Formula	Case	Method	Remark	Average bond length for the stretching mode [angstrom]
otherwise H-covered Si(110)	band of the Si-H stretch of SiH bonded to three Si (one mode per cell) at the reacting site before the step SbH3(g) → SbH2* + H* (at two bonded surface atoms (bare Si and bare Si)), 1.3 nm² cell	DFT (PBEsol)	-	1.507
alpha-cristobalite SiO2 (101) surface carrying 4.9 × 10¹⁴ single silanols/cm²	band of the O-H stretch of hydrogen-bonded OH bonded to Si (the higher in wavenumber of 2 such; one mode per cell) at the reacting site after the step Hf-O-H* + SiCl4 → Hf-O-SiCl3* + HCl (earlier: HfCl4 binds at O-H and loses Cl as HCl, then H2O replaces the grafted group's Cl with OH, releasing HCl (three times)), 1.6 nm² surface cell	rev-vdW-DF2	the product may have lower forms	0.989
β-Si3N4(0001) surface terminated with 6.0 NH2 and 6.0 NH per nm²	band of the N-H stretch of hydrogen-bonded NH2 bonded to two Si (the lower in wavenumber of 2 such; one mode per cell) at the reacting site after the step N-H* + MoF6 → N-MoF5* + HF, 1.5 nm² surface cell	DFT (PBEsol)	the product may have lower forms	1.078